Calculated properties

1. pristine Si(001)(2×1), band of the Ge-B stretch of BH2 bonded to two Ge (mixed with the skeletal bend at GeH bonded to B, Ge and two Si; the higher in wavenumber of 2 such; one mode per cell) at the reacting site after the step BH3(g) → BH2* + H* (at the two atoms of one dimer (bare Ge and bare Ge)), 2.4 nm² cell: r²SCAN+rVV10 (remark: the product may have lower forms) mean bond length ⟨r⟩ of the stretching bonds 1.980 angstrom, Cartesian IFC between the bonded atoms in the bond direction 11.8 eV/Å², band composition (share of the assigned motion) 58 %
2. GaN(10-10), with one NH2 on each top Ga and one H on each top N, band of the antisymmetric N-H stretch of weakly hydrogen-bonded NH2 bonded to Ga (6 modes per cell), 1.0 nm² cell: rev-vdW-DF2 mean bond length ⟨r⟩ of the stretching bonds 1.026 angstrom
3. otherwise H-saturated Ge(110) surface, band of the Ge-H stretch of GeH bonded to three Ge (2 modes per cell) at the reacting site after the step PH3(g) → PH2* + H* (at two bonded surface atoms (bare Ge and bare Ge)), 1.4 nm² cell: PBEsol (remark: the product may have lower forms) mean bond length ⟨r⟩ of the stretching bonds 1.552 angstrom
4. a-Si$_3$N$_4$ with 4.3 NH$_2$ sites/nm² and 4.3 NH sites/nm², band of the symmetric N-H stretch of hydrogen-bonded NH2 bonded to Si (mixed with the antisymmetric N-H stretch of weakly hydrogen-bonded NH2 bonded to Si; one mode per cell), 1.2 nm² cell: rev-vdW-DF2 (remark: one small patch, and a learned potential made the glass) mean bond length ⟨r⟩ of the stretching bonds 1.018 angstrom
5. amorphous SiO2 with 4.1 OH per nm², band of the antisymmetric C-H stretch of CH3 bonded to N (the lower in wavenumber of 2 such; one mode per cell) at the reacting site after the step O-H* + SiMe3(NMe2) → O-SiMe2(NMe2)* + CH4, 1.5 nm² cell: PBEsol (remark: one small patch, and a learned potential made the glass; the product may have lower forms) mean bond length ⟨r⟩ of the stretching bonds 1.105 angstrom
6. AlN(10$\bar{1}$0) passivated with one NH$_2$ group on every outermost Al and one H atom on every outermost N, band of the Mo-Cl stretch of Cl bonded to Mo (one mode per cell) at the reacting site after the step N-H* + MoO2Cl2 → N-MoO2Cl* + HCl, 0.9 nm² cell: rev-vdW-DF2 (remark: the product may have lower forms) mean bond length ⟨r⟩ of the stretching bonds 2.390 angstrom
7. bare Ru(0001), band of the antisymmetric C-H stretch of CH3 bonded to N (the higher in wavenumber of 2 such; 7 modes per cell) at the reacting site after the step Hf(NMe2)4 → Hf(NMe2)3* + NMe2*, 1.0 nm² cell: rev-vdW-DF2 (remark: the product may have lower forms) mean bond length ⟨r⟩ of the stretching bonds 1.106 angstrom
8. Si0.5Ge0.5(100), with OH on each dimer's Si and H on its Ge, on alternate sides of the row, band of the Si-O stretch of OH bonded to Si (mixed with the bend of OH bonded to Si; motion of the slab's own bonds; the lower in wavenumber of 2 such; 4 modes per cell), 1.2 nm² cell: rev-vdW-DF2 (remark: one random arrangement of the alloy) mean bond length ⟨r⟩ of the stretching bonds 1.678 angstrom
9. OH-terminated 4H-SiC(0001) (one OH per surface Si atom), band of the symmetric C-H stretch of CH3 bonded to Si (3 modes per cell) at the reacting site after the step O-H* + SiMe3(NMe2) → O-SiMe3* + HNMe2, 1.0 nm² cell: rev-vdW-DF2 (remark: an idealized termination; the product may have lower forms) mean bond length ⟨r⟩ of the stretching bonds 1.103 angstrom
10. hydroxylated monoclinic HfO$_2$($\bar{1}$11) with terminal and bridging OH densities of 2.3 and 2.3 nm⁻² respectively, band of the O-H stretch of OH bonded to Hf (one mode per cell) at the reacting site before the step O-H* + Hf(OMe)4 → O-Hf(OMe)3* + MeOH, 1.3 nm² cell: r²SCAN+rVV10 mean bond length ⟨r⟩ of the stretching bonds 0.961 angstrom, Cartesian IFC between the bonded atoms in the bond direction 49.7 eV/Å²
11. OH-terminated α-Al$_2$O$_3$(0001) with 15.3 bridging OH nm⁻², band of the O-H stretch of hydrogen-bonded OH bonded to two Al (the higher in wavenumber of 2 such; one mode per cell) at the reacting site after the step O-H* + Hf(OMe)4 → O-Hf(OMe)3* + MeOH, 1.4 nm² cell: PBEsol (remark: the product may have lower forms) mean bond length ⟨r⟩ of the stretching bonds 0.997 angstrom